r2SCAN on r2SCAN+rVV10 geometries run on O-covered Ir(111) (0.25 ML, fcc sites, 2×2), surface Ir atom (bonded to H and 9 Ir; 1.2 Å below the adsorbate-free surface's top heavy atom; one of 3 alike) beside intact adsorbed AlEt3, coverage 0.98 per nm² (remark: at best metastable, as a reacted form is lower) finished: ground-state Bader charge of Ir = -0.02 e, Bader atomic charge q(Ir) in the core-hole final state, hole charge counted = -0.18 e